First-principles data

monoclinic KLa5C2Cl10 (space group P21/c) by r²SCAN+rVV10 → E above hull 0.0 meV per atom, cohesive energy per atom 5.17 eV per atom, density ρ 3.89 g/cm³
rhombohedral RbNa2AcI6 (space group R3) by r²SCAN+rVV10 → occupation n_4p per Rb atom 6.0, Rb 4p-band center vs. VBM (occupied states) -9.51 eV, occupation n_6d per Ac atom 1.7, occupation n_5f per Ac atom 0.5, Ac 5f-band center vs. VBM (occupied states) -1.65 eV, occupation n_5p per I atom 5.5
NiPd2Te6 (space group C2/m) by r²SCAN+rVV10 → minimum Ni–Te interatomic distance 2.57 angstrom, minimum Pd–Te interatomic distance 2.69 angstrom
tetragonal Hf15In4Al (space group P4/mmm) by r²SCAN → reflectance at 450 nm 54 %, reflectance at 550 nm 58 %, reflectance at 633 nm 65 %, reflectance at 650 nm 65 %
Ag12Sb4S13 (space group I-43m) by r²SCAN → minimum Sb–S interatomic distance 2.44 angstrom, minimum Ag–S interatomic distance 2.47 angstrom
hexagonal LaPdAs (space group P-6m2) by r²SCAN → enthalpy of formation -1.4 eV per atom
hexagonal LaPt4Ga6 (space group P-6m2) by r²SCAN → enthalpy of formation -0.8 eV per atom
monoclinic ScZr3N (space group P21/c) by r²SCAN → volume 20 Å3/atom
Mg2RuH4 (space group Cmcm) by r²SCAN → VB1–VB2 splitting 0.46 eV
trigonal Y3Zr2N4 (space group P-3m1) by r²SCAN+rVV10 → Bader partial charge averaged over Y sites 1.33 e, Bader partial charge averaged over Zr sites 2.07 e, Bader partial charge averaged over N sites -1.97 e
KNaBi2Cl8 (space group P2/m) by r²SCAN+rVV10 shifted to the HSE06 gap → lowest photon energy with direct absorption coefficient α_dir ≥ 1 μm⁻¹ 3.76 eV, calculated E_onset − Eg 0.41 eV, lowest photon energy with direct absorption coefficient α_dir ≥ 10 μm⁻¹ 4.99 eV, direct-transition absorption coefficient α(589 nm) 0.00 per μm, photovoltaic efficiency limit of a 0.5 μm film from direct optical transitions 0.3 %
rhombohedral Ca2UMoO6 (space group R3) by r²SCAN+U → effective density of states at the valence band edge at 300 K 5.3e+20 per cm³, VB1–VB2 splitting in the spin channel of the VBM 0.03 eV, energy separation between the spin-up and spin-down valence-band maxima 1.85 eV